DFT results

Compound	Case	Theory	Remark	Result
wurtzite AlN with Y on 33.3% of the cation sites	(0001) film at -1% biaxial strain, one quasi-random Al32Y16N48 cell, single domain	LDA	not checked against measurements	C$_{11}$ 258 GPa; C$_{12}$ 142 GPa; C$_{13}$ 132 GPa; C$_{33}$ 230 GPa; C$_{44}$ 67 GPa
SiH3(NEt2) adsorbed on bare monoclinic HfO2(-111)	molecular adsorption, coverage 0.76 nm⁻²	r2SCAN+rVV10	-	deformation energy of the surface 1.24 eV; deformation energy of the adsorbate 2.39 eV; adsorbate-slab interaction energy, excluding deformation energies -5.53 eV; ΔE$_c$,nl on adsorption (nonlocal dispersion term) -0.67 eV
pair of neutral Ne and Ti atoms in vacuum	different orbitals for different spins, lowest state found	scalar-relativistic r2SCAN	-	⟨S²⟩ at 0.9 Å 2.08; ⟨S²⟩ at 1 Å 2.05; ⟨S²⟩ at 1.1 Å 2.04; ⟨S²⟩ at 1.2 Å 2.05; ⟨S²⟩ at 1.3 Å 2.08; ⟨S²⟩ at 1.4 Å 2.19
tetragonal HfO$_2$ in P42/nmc with Y at 6.25% and Gd at 6.25% of the cation sites and O vacancies at 3.12% of the O sites for charge neutrality	stress-free, Hf$_{28}$Y$_2$Gd$_2$O$_{62}$ SQS supercell, one configuration	r2SCAN+rVV10	the tetragonal cell is distorted, and is tetragonal only on average	average effective coordination number of Y 7.5; average bond length l$_{av}$ of Y 2.303 Å; average effective coordination number of Hf 6.7; average bond length l$_{av}$ of Hf 2.135 Å; average effective coordination number of Gd 7.9; average bond length l$_{av}$ of Gd 2.382 Å
the aqueous conversion of [Ce(C3H2O4)(H2O)8]⁺ (tricapped trigonal prismatic, doublet, ligand bound by 1 carboxyl O) to [Ce(C3H2O4)(H2O)7]⁺ (square antiprismatic, doublet, ligand bound by 1 carboxyl O)	balanced by liquid water; ligand, in any protonation state: malonate	ωB97M-V/SMD//B3LYP-D4 with no outer waters	not checked against measurements	standard free energy change ΔG° at 25 °C 5.9 kJ/mol
Co segregated to the coincidence interface between Cu(001) and TiN(001)	Γ = 1/0.83 atoms/nm², 13:9 interface supercell, twisted by 33.7°, TiN lattice strained 1.5% and 1.5%	PBEsol	the same calculation in r2SCAN missed its lab check; an idealized interface, with no sites tried inside the TiN	Rice-Wang ΔW$_{sep}$ per solute, solute retained on the cleaved TiN surface (< 0 embrittling) 2.83 eV
gas-phase ion-pair formation e⁻ + SiHEt2 → SiEt2⁺ + H⁻ + e⁻	-	ωB97M-V//ωB97X-D3(BJ)	not checked against measurements	minimum energy thermochemically required for the reaction at 0 K 9.45 eV
4H-SiC(0001), with one OH on each top Si atom	reaction O-H* + HfCl4 → O-HfCl3* + HCl, 0.98 nm² cell	r2SCAN+rVV10	this method missed its lab check on barriers; an unconfirmed saddle; on the hexagonally stacked one of this polytype's two terraces	reaction barrier from the adsorbed state 0.29 eV; transition-state energy relative to the separated reactants -0.83 eV
amorphous Al$_2$O$_3$ with 7.2 OH/nm²	reaction O-H* + MoO2Cl2 → O-MoO2Cl* + HCl at a full inhibitor layer of tris(dimethylamino)(methyl)silane (bound by SiMe(NMe2)3 + H* → SiC5H15N2* + C2H7N; 1.8 per nm²), less one molecule per cell,, simulation cell cross-section 1.11 nm²	r2SCAN+rVV10	one patch of a glass that a learned potential made; other bonds change too; the slab has a lower form	length of the reacting H–Cl bond in the transition-state structure 1.52 Å; length of the reacting Mo–O bond in the transition-state structure 1.90 Å; length of the reacting O–H bond in the transition-state structure 1.25 Å; length of the reacting Mo–Cl bond in the transition-state structure 3.03 Å
Si(111):H (1 H per top Si)	etch step (*Si)SiHCl2 + HF(g) → *SiH + SiHCl2F(g) (HF breaking the last Si-Si back bond), supercell cross-section 1.15 nm²	HSE06-D3(BJ)//r2SCAN+rVV10	not checked against measurements	pre-reaction adsorption energy (negative = favorable) -0.20 eV; energy of reaction for infinitely separated reactants and products -0.76 eV; final-state energy relative to the separated reactants (products still adsorbed) -1.06 eV; E$_{des}$ of the gaseous product 0.31 eV
the gas-phase dissociation AlH → Al + H	-	CCSD(T)//ωB97X-D3(BJ)	not checked against measurements	bond strength (BDE, 0 K) 3.06 eV
the Σ9 (111)/(-1-15)[1-10] asymmetric tilt grain boundary in rock-salt TiN	-	RPBE	not checked against measurements; a lower structure may exist	excess energy of the grain boundary per unit area 2.087 J/m²